WF6 on amorphous Si3N4 with fluorine at 4.3 per nm² and NH at 4.3 per nm², not dissociated, surface concentration 0.86E14 cm-2 | r²SCAN+rVV10 (remark: not checked against measurements; one small patch, and a learned potential made the glass; the surface is metastable, as it has a lower form; at best metastable, as a reacted form is lower in r2SCAN+rVV10) | adsorption energy, negative when adsorption is favourable: -0.53 eV
zinc-blende indium phosphide (F-43m, cubic), complex formed by a Cd-for-In substitution and an O-for-P substitution, charge 0, atom: O with 3 In at 2.24 Å and 1 Cd at 2.69 Å, part of the defect | DFT (r2SCAN) (remark: HSE06 may give another structure) | ground-state Bader charge of O: -1.13 e
InGaZnO4, recoiling O atom, layered, Ga/Zn-ordered structure, axes b < a < c, bonded to 2 Ga and 2 Zn, 182-atom cell at 0 K, kicked along [0.08 1 0.03], 40° from pointing at a bonded neighbour, on a line that passes 0.6 Å from the O atom 3.2 Å ahead, one trajectory after a recoil of 17.2 eV | r²SCAN molecular dynamics (remark: may be off, as a trajectory didn't conserve energy well) | primary knock-on atom (PKA) kinetic energy Ek at a simulation time of 312.66 fs: 0.23 eV | primary knock-on atom (PKA) kinetic energy Ek at a simulation time of 470.16 fs: 0.04 eV
In-Ga-Zn oxide (amorphous, 4:1:1 metal atomic ratio), In atom (bonded to 5 O; 3.56 Å from the defect) at an O vacancy (charge +2; the missing O was bonded to 4 In; nearest metals In at 2.2 Å, In at 2.4 Å, In at 2.5 Å, In at 2.7 Å and In at 3.6 Å) | DFT (r2SCAN) (remark: such values missed their lab check, which had only other elements; a learned potential made the glass) | nuclear quadrupole interaction constant C_Q(¹¹⁵In): 145 MHz | ηQ: 0.33
fluorinated rutile SnO2 (110) facet with 9.3 × 10¹⁴ F atoms/cm², reaction Sn(C2H5)2* + F* + C2H6(g) → Sn(C2H5)3* + HF(g) at a top Sn atom (originally bonded to 5 O and 1 F), 1.29 nm² slab cell | r²SCAN+rVV10 (remark: not checked against measurements; a state may be metastable; sensitive to the slab's thickness) | reaction energy of the ligand uptake step: 1.78 eV
anatase titanium dioxide (I41/amd, tetragonal), Ni-for-Ti substitution, charge +1, spin 1/2, about Cs symmetry, nucleus: Ti with 6 O at 1.93 to 1.98 Å, 5.55 Å from the atom with the most spin | r²SCAN on HSE06 geometries (remark: not checked against measurements; a lower, rearranged state exists) | e²qQ/h of ⁴⁷Ti: 7.91 MHz
diamond (carbon), complex formed by substitutional N and substitutional S, energetically preferred configuration in each charge state | hybrid DFT (HSE06) | lowest principal value of the elastic dipole tensor for q = +1, EF = E_VBM (positive = expansive): 16.2 eV | elastic dipole P_mid (intermediate eigenvalue, positive for outward expansion of the crystal), charge +1, EF = VBM: 16.2 eV | largest principal value of the elastic dipole tensor in charge state +1 with the Fermi level at the VBM (positive for lattice expansion): 48.3 eV
amorphous ternary oxide containing gallium and zinc in a mole ratio of 2 to 1, O atom (bonded to 2 Ga and 1 Zn; 3.64 Å from the defect) at interstitial H (charge +1; as a hydroxyl; nearest metals Ga at 2.5 Å, Zn at 2.6 Å, Ga at 3.2 Å, Zn at 3.3 Å and Ga at 3.3 Å) | HSE06 on r²SCAN geometries (remark: such values missed their lab check; a learned potential made the glass; includes a lasting rearrangement of the glass) | nuclear quadrupole coupling constant C_Q of ¹⁷O: 4.45 MHz
YAG (Y3Al5O12) (Ia-3d), Re on Al's site, on the 16a site with 6 O neighbours at a mean 1.92 Å | DD-RSH-CAM (remark: spin-orbit coupling matters here, and is left out; less sure for a partly filled d or f shell; the host's gap may be too wide) | (2+/3+) CTL above the VBM: 2.12 eV | (2+/3+) CTL below the CBM: 5.96 eV | (1+/2+) CTL above the VBM: 2.95 eV | (1+/2+) CTL below the CBM: 5.13 eV | (0/1+) CTL above the VBM: 6.15 eV | (0/1+) CTL below the CBM: 1.93 eV
adsorbate-free Co (0001) facet, Cl atom (bonded to 3 Co of the surface; one of 3 alike) of reacted PCl3 (split into P (on Co) and 3 × Cl (on Co)), areal coverage of 1.19 per square nanometer | RPBE ΔSCF on r²SCAN+rVV10 geometries (remark: not checked against measurements; other products may be lower) | Cl 2p3/2 binding energy shift relative to Cl bonded to P in gas-phase PCl3 (work function of the adsorbate-free surface added): -2.91 eV
4H-SiC(11-20)/SiO2 interface structure, C atom (bonded to 1 C at 1.51 Å and 3 Si at 1.95 to 1.99 Å; 1.6 Å from the defect's centre; 2.4 Å into the 4H-SiC from the interface) at a Si vacancy (charge +2; 3.8 Å into the 4H-SiC from the interface) in a stack | hybrid DFT (HSE06) (remark: one small model of the interface; atoms move off their sites) | IAO partial charge on C in the ground state: -0.75 e
amorphous In-Ga-Zn oxide (In:Ga:Zn = 2:1:3), mean spectrum of 56 random O atoms, defect-free, 1 eV broadening, energy scale calibrated to ZnO's measured peak | r²SCAN with a full core hole (remark: such values missed their lab check; a learned potential made the glass) | onset energy of the oxygen K-edge NEXAFS spectrum at the 0.25 Mb level: 531.95 eV | E_centroid (O K-edge XAS, 528–548 eV): 538.46 eV | oxygen K-shell absorption peak energy Ep (only peak): 534.4 eV